Computed values

Q: What does DFT (r2SCAN) give for KYHg2F8 (#47)?
A: The electron mass (along c) is 0.53 m_e, the electron mass (along a) is 0.56 m_e and the electron mass (along b) is 0.62 m_e.

Task: estimate the r2SCAN shifted to the HSE06 gap result for Dy3InS6 (#58) (remark: 4f levels left out).
Answer: computed onset above band gap 0.63 eV, onset of direct absorption at 10 per μm 3.40 eV, direct absorption at 589 nm 0.21 per μm and efficiency of an ideal solar cell 0.5 μm thick by direct absorption 12.8 %

Q: What does r2SCAN+rVV10 give for NaBaGaSe3 (#62)?
A: The mean Bader charge (Na) is 0.86 e, the mean Bader charge (Ba) is 1.47 e, the mean Bader charge (Ga) is 1.05 e and the mean Bader charge (Se) is -1.12 e.

Task: estimate the DFT (r2SCAN) result for NbPtGa (#194).
Answer: field gradient Vzz (Nb) -11.8 ×10²¹ V/m², field gradient's asymmetry (Nb) 0.00, quadrupole coupling size (Nb) 91.0 MHz, highest NQR line (Nb) 15.2 MHz, field gradient Vzz (Ga) 7.38 ×10²¹ V/m² and field gradient's asymmetry (Ga) 0.00